ZrLi$_2$KCsSe$_4$ in P2, no. 3 was studied in HSE (remark: doubtful: it includes the strain energy of another functional's geometry), where its mixing energy relative to Cs$_2$Li$_2$ZrSe$_4$ and K$_2$Li$_2$ZrSe$_4$ in the C222 structure equals 2.207 meV per atom.